Simulation summary

Compound & Symmetry & Method & G [GPa] & Young's modulus [GPa] & Transverse contraction ratio & Density ρ [g/cm3] & Bulk modulus (K) [GPa] & Universal anisotropy index A^U \\
\hline
In₂TeSe & P4mm, tetragonal & r2SCAN+rVV10 & 14.7 & 39.6 & 0.34 & 6.58 & 35.7 & 1.6 \\
K₃(CO₃)₂ & Pnnm, orthorhombic & r2SCAN meta-GGA & 8.3 & 22.5 & 0.36 & 2.11 & 26.3 & 2.0 \\